DFT results

[DFT-PBEsol] monoclinic CoPtSi (space group Pm): density = 12.33 g/cm³, mean distance to the nearest neighbour = 2.288 Å, lattice constant a = 5.919 Å, lattice constant b = 3.588 Å, lattice constant c = 6.023 Å, β of the conventional cell = 117.0 °
[DFT-PBE] Ba7CaPb8O24 (space group Pm-3m): density = 7.766 g/cm³, mean distance to the nearest neighbour = 2.342 Å, lattice constant a = 8.665 Å, mean distance from the Pb site to its 6 nearest neighbours = 2.167 Å
[rev-vdW-DF2] monoclinic Nb₂PdS₆ (space group C2/m): density = 4.675 g/cm³, mean distance to the nearest neighbour = 2.410 Å, lattice constant a = 11.81 Å, lattice constant b = 3.255 Å, lattice constant c = 9.937 Å, β of the conventional cell = 115.7 °
[DFT-PBE] AuScF4 (space group R-3m): density = 6.264 g/cm³, mean distance to the nearest neighbour = 2.187 Å, lattice constant a = 3.771 Å, lattice constant c = 20.52 Å, mean distance from the Au site to its 8 nearest neighbours = 2.680 Å
[r²SCAN+D3(BJ)] rhombohedral GaTlSeTe (space group R3m): density = 6.596 g/cm³, mean distance to the nearest neighbour = 2.659 Å, lattice constant a = 4.095 Å, mean distance from the Tl site to its 4 nearest neighbours = 2.700 Å
[DFT-PBEsol] monoclinic ordered Hf₀.₅Zr₀.₅VO₄ (space group Pm): density = 3.986 g/cm³, mean distance to the nearest neighbour = 1.867 Å, lattice constant a = 5.884 Å, lattice constant b = 3.840 Å, lattice constant c = 9.214 Å, β of the conventional cell = 90.02 °
[DFT-r2SCAN] cubic Fe₂GeO₄ (iron orthogermanate) (space group Fd3̄m): density = 5.592 g/cm³, mean distance to the nearest neighbour = 1.877 Å, lattice constant a = 8.387 Å, mean distance from the Fe site to its 6 nearest neighbours = 2.116 Å [measured: density = 5.51 g/cm³ (spinel, calculated from cell), a = 8.411 Å (spinel, normal spinel)]
[DFT-PBEsol] orthorhombic ordered Al₀.₅In₀.₅N (space group Cmmm): density = 6.697 g/cm³, mean distance to the nearest neighbour = 2.113 Å, lattice constant a = 6.163 Å, lattice constant b = 12.36 Å, lattice constant c = 4.423 Å, mean distance from the Al site to its 6 nearest neighbours = 2.131 Å